DFT results

decomposition of CH<sub>3</sub>OH* to CH<sub>3</sub>O* + H* over Ru(10-15) in the presence of coadsorbed cyclopentadienyl (Cp) at 1.8 nm⁻², lateral cell area: 1.69 nm² by optB88-vdW//rev-vdW-DF2 (remark: the same calculation in rev-vdW-DF2 missed its lab check on clean surfaces' barriers) → activation energy (E<sub>a</sub>) relative to the adsorbed reactant state 0.60 eV, reverse activation energy relative to the separately adsorbed products 1.48 eV
elementary step Ir(CH<sub>2</sub>CHCH<sub>2</sub>)<sub>3</sub>* → Ir(CH<sub>2</sub>CHCH<sub>2</sub>)<sub>2</sub>(CH<sub>2</sub>CCH<sub>2</sub>)* + H* on NH-covered Ir(211) with 7.7 preadsorbed NH per nm², lateral cell area: 1.82 nm² by optB88-vdW//rev-vdW-DF2 (remark: the same calculation in rev-vdW-DF2 missed its lab check on clean surfaces' barriers) → activation energy (E<sub>a</sub>) relative to the adsorbed reactant state 0.78 eV, transition-state energy relative to the gas-phase reactant -0.95 eV, E<sub>TS</sub>(covered) − E<sub>TS</sub>(clean), both relative to the gas phase 3.02 eV
cleavage of OH* to H* + O* on Rh(211) with a preadsorbed C adlayer of areal density 7.5 nm⁻², lateral cell area: 1.07 nm² by RPBE//rev-vdW-DF2 (remark: the surface itself rearranges; the search may have missed a lower arrangement of the layer; may include a further rebuilding of the surface) → activation energy (E<sub>a</sub>) relative to the adsorbed reactant state 1.40 eV, reverse activation energy relative to the separately adsorbed products 1.16 eV, E<sub>TS</sub>(covered) − E<sub>TS</sub>(clean), both relative to the gas phase 0.63 eV
reaction Si2Cl6* → 2 SiCl3* on Mo/Si-terminated tetragonal MoSi2(110) by r²SCAN+rVV10//rev-vdW-DF2 (remark: the same calculation in rev-vdW-DF2 missed its lab check; the barrier may be too low, as DFT didn't follow the whole path; it probably has a faster way to split) → activation energy (E<sub>a</sub>) relative to the adsorbed reactant state 0.37 eV, transition-state energy relative to the gas-phase reactant -1.60 eV
the reaction Al(CH3CH(CH2)CH3)(iPr-amd)* → Al(iPr-amd)* + CH3CH(CH2)CH3* on Al-terminated NiAl(100), iPr-amd: N,N'-diisopropylacetamidinate by optB88-vdW//rev-vdW-DF2 (remark: the same calculation in rev-vdW-DF2 missed its lab check) → activation energy (E<sub>a</sub>) relative to the adsorbed reactant state 1.51 eV
reaction Co(cyclo[CCHCHCHCH])(CO)2* → Co(CO)2* + cyclo[CCHCHCHCH]* on Co/Si-terminated CoSi2(110) by RPBE//rev-vdW-DF2 → activation energy (E<sub>a</sub>) relative to the adsorbed reactant state 0.59 eV
the reaction NbF5* → NbF4* + F* on Si-terminated NbSi2(10-12) precovered with 7.8 Cl per nm², 1.53 nm² cell by optB88-vdW//rev-vdW-DF2 (remark: the same calculation in rev-vdW-DF2 missed its lab check on clean surfaces' barriers; the surface itself rearranges; the layer rearranges into a lower form than its reference; the layer has a lower arrangement that the search missed; counts from the reactant's rearranged layer) → activation energy (E<sub>a</sub>) relative to the adsorbed reactant state 0.57 eV
the reaction Hf(MeCp)2(NH3)* → Hf(MeCp)(NH3)* + (MeCp)* on Hf/N-terminated HfN(100) by RPBE//rev-vdW-DF2 (remark: the top lies below the separated reactants or products) → activation energy (E<sub>a</sub>) relative to the adsorbed reactant state -0.12 eV
the reaction Ni(acac)* → Ni(CH3C(O)CHC(CH2)O)* + H* on Al-terminated Ni2Al3(10-11), acac: acetylacetonate by optB88-vdW//rev-vdW-DF2 (remark: the same calculation in rev-vdW-DF2 missed its lab check; the barrier may be too low, as DFT didn't follow the whole path) → activation energy (E<sub>a</sub>) relative to the adsorbed reactant state 0.35 eV
reaction Ru(chd)(CO)3* → Ru(chd)(CO)2* + CO* on Al-terminated RuAl(100) precovered with 14.9 Al per nm², 1.61 nm² cell, chd: 1,3-cyclohexadiene by RPBE//rev-vdW-DF2 (remark: the surface itself rearranges; the saddle has no imaginary mode on a rigid slab; the layer is metastable; the reactant is unbound in this method, so this means little) → activation energy (E<sub>a</sub>) relative to the adsorbed reactant state 0.71 eV
HfSi(210) surface reaction HfBr<sub>3</sub>* → HfBr<sub>2</sub>* + Br* (Si-terminated slab, cell edges b < c < a) by optB88-vdW//rev-vdW-DF2 (remark: the same calculation in rev-vdW-DF2 missed its lab check; the saddle has no imaginary mode on a rigid slab) → activation energy (E<sub>a</sub>) relative to the adsorbed reactant state 0.62 eV
SiH<sub>2</sub>I<sub>2</sub>* → SiH<sub>2</sub>I* + I* step on Si-terminated C54-TiSi<sub>2</sub>(111) at an I precoverage of 5.9 nm⁻², lateral cell area: 1.36 nm² by optB88-vdW//rev-vdW-DF2 (remark: the same calculation in rev-vdW-DF2 missed its lab check on clean surfaces' barriers; the layer has a lower arrangement that the search missed; the surface itself rearranges) → activation energy (E<sub>a</sub>) relative to the adsorbed reactant state 1.49 eV, transition-state energy relative to the gas-phase reactant 0.83 eV